Simulation summary

TiFeCo2 (P4/mmm) was studied in r2SCAN, where its shear modulus of elasticity equals 108 GPa and its elastic modulus equals 271 GPa.
Within r2SCAN, scandium monogermanide (ScGe) (Cmcm) is found to have a shear modulus of elasticity of 64 GPa and an elastic modulus of 157 GPa.
Within r2SCAN, Rb17Na6InAl8F48 (R3m) is found to have a shear modulus of elasticity of 22 GPa and an elastic modulus of 57 GPa.
HfTa7Pt8Ga8 (F-43m) was studied in r2SCAN, where its shear modulus of elasticity equals 58 GPa and its elastic modulus equals 157 GPa.
SrLaPrCo2ThO8 (P4mm) was studied in r2SCAN+U, where its shear modulus of elasticity equals 69 GPa and its elastic modulus equals 178 GPa.
Mn3FeZnAl3 (P4mm) was studied in r2SCAN, where its shear modulus of elasticity equals 78 GPa and its elastic modulus equals 188 GPa.
Within r2SCAN+D4, tungstyl chloride (WO2Cl2) (Cc) is found to have a shear modulus of elasticity of 16 GPa and an elastic modulus of 42 GPa.
Within r2SCAN, Zr11N16 (P-4) is found to have a shear modulus of elasticity of 108 GPa and an elastic modulus of 275 GPa.
Within r2SCAN, Mg3Ni2 (P-3m1) is found to have a shear modulus of elasticity of 23 GPa and an elastic modulus of 63 GPa.
Within r2SCAN, BiMg2VO6 (Pnma) is found to have a shear modulus of elasticity of 43 GPa and an elastic modulus of 111 GPa.
Within r2SCAN, HfSi2O6 (C2/c) is found to have a shear modulus of elasticity of 62 GPa and an elastic modulus of 155 GPa.
Within r2SCAN+rVV10, RbLa4InTe4 (P2/m) is found to have a shear modulus of elasticity of 21 GPa and an elastic modulus of 53 GPa.
NaNi34Zn23GaGe5 (Cmmm) was studied in r2SCAN, where its shear modulus of elasticity equals 65 GPa and its elastic modulus equals 173 GPa.
Fe15Pd44Be (P4/m) was studied in r2SCAN, where its shear modulus of elasticity equals 70 GPa and its elastic modulus equals 186 GPa.
Within r2SCAN, ScVRu2 (P4/mmm) is found to have a shear modulus of elasticity of 104 GPa and an elastic modulus of 268 GPa.
Nb2RePtB5 (P-3m1) was studied in r2SCAN, where its shear modulus of elasticity equals 157 GPa and its elastic modulus equals 399 GPa.